Calculated properties

Task: estimate the r2SCAN meta-GGA result for O-vacancy defect in a-In-Ga-Zn-O of metal composition In:Ga:Zn = 1:2:1 (atomic) (O-In2Ga1 sites, averaged) (remark: a learned potential made the glass; not checked against measurements).
Answer: relative site energy versus the average O site (q = +2) -0.02 eV

Q: What does r2SCAN meta-GGA give for interstitial H in amorphous In-Ga-Zn oxide (In:Ga:Zn = 3:1:2) (mean over O sites bonded to 2 In + 2 Zn) (remark: a learned potential made the glass; not checked against measurements)?
A: The relative site energy versus the average O site (q = +1) is 0.02 eV.